Q: What does PBEsol ΔSCF on r2SCAN+rVV10 geometries give for a Zn atom (bonded to 2 C, and to 2 Si and 2 Ti of the surface) of intact adsorbed ZnMe2 on bare TiSi$_2$ (001) substrate (C54 phase) (surface concentration Γ = 0.64 nm⁻²) (remark: not checked against measurements; the thin slab distorts; the surface is metastable, as it has a lower form)?
A: The core-level Zn 2p3/2 binding-energy shift (relative to Zn bonded to 2 C in gaseous ZnMe2, after adding the adsorbate-free surface's work function) is -3.23 eV.

Task: estimate the PBEsol ΔSCF on r2SCAN+rVV10 geometries result for a surface Zn atom (bonded to O and 2 F, and to O of the adsorbate; 0.9 Å below the adsorbate-free surface's top heavy atom) beside intact adsorbed MeOH on fluorinated wurtzite ZnO(10-10), with 11.9 F per nm² (coverage 0.75 per nm²) (remark: its lab check passed, but had no case like this; the surface is metastable, as it has a lower form).
Answer: core-level Zn 2p3/2 binding-energy shift (relative to the substrate's own line) -0.02 eV

Q: What does r2SCAN ΔSCF on r2SCAN+rVV10 geometries give for a surface Zn atom (bonded to 3 S, and to Cl and Hf of the adsorbate; 0.5 Å below the adsorbate-free surface's top heavy atom) beside intact adsorbed HfCl4 on bare zinc-blende ZnS(110) (surface concentration Γ = 0.82 nm⁻²) (remark: its lab check passed, but had no case like this)?
A: The core-level Zn 2p3/2 binding-energy shift (relative to the substrate's own line) is 0.23 eV, the initial-state part of the Zn 2p3/2 shift (relative to the substrate's own line) is 0.10 eV and the final-state (screening) part of the Zn 2p3/2 shift (relative to the substrate's own line) is 0.13 eV.